Calculated properties

Q: What does DD-PBE0 on HSE06 geometries give for Sn_Hf–Sn_Hf in monoclinic HfO₂ (space group P2₁/c) (charge -1, spin 1/2, about C1 symmetry, nucleus: O with 3 Hf at 2.12 to 2.20 Å and 1 Sn at 2.36 Å, 2.36 Å from the atom with the most spin) (remark: this charge is never the stable one; the sign means little, as η is near 1)?
A: The oxygen-17 quadrupole coupling constant (QCC) is -0.70 MHz.

Q: What does DD-PBE0 on HSE06 geometries give for the Irᵢ defect in sapphire (Al₂O₃) (charge 0, spin 1/2, about C1 symmetry, nucleus: O with 4 Al at 1.90 to 2.00 Å and 1 Ir at 2.48 Å, 2.48 Å from the atom with the most spin) (remark: this charge is never the stable one; the sign means little, as η is near 1)?
A: The oxygen-17 quadrupole coupling constant (QCC) is -1.43 MHz.

Q: What does r2SCAN on HSE06 geometries give for La on Zr's site next to Ta on Zr's site in monoclinic ZrO2 (space group P21/c) (charge -1, spin 1/2, about C1 symmetry, nucleus: O with 3 Zr at 2.09 to 2.36 Å, 1 Ta at 2.23 Å and 1 O at 2.39 Å, 2.23 Å from the atom with the most spin) (remark: the sign means little, as η is near 1)?
A: The oxygen-17 quadrupole coupling constant (QCC) is 1.32 MHz.